Calculated properties

NbIr2Cu [I4/mmm] | DFT (r2SCAN) | average imaginary part of the interband relative permittivity (800–2500 nm): 38
ScTi4N6 [Cmcm] | DFT (r2SCAN) | average imaginary part of the interband relative permittivity (800–2500 nm): 9.0
Y5Zn4Al [P4/mmm] | DFT (r2SCAN) | average imaginary part of the interband relative permittivity (800–2500 nm): 15
ScZr [Pnma] | DFT (r2SCAN) | average imaginary part of the interband relative permittivity (800–2500 nm): 34
SrMnNiP2 [I-4m2] | DFT (r2SCAN) | average imaginary part of the interband relative permittivity (800–2500 nm): 15
SrCo2Sb2 [I4/mmm] | DFT (r2SCAN) | average imaginary part of the interband relative permittivity (800–2500 nm): 17
CuAu4Zn3 [I4/mmm] | DFT (r2SCAN) | average imaginary part of the interband relative permittivity (800–2500 nm): 12
SrYB12 [Fm-3m] | DFT (r2SCAN) | average imaginary part of the interband relative permittivity (800–2500 nm): 8.9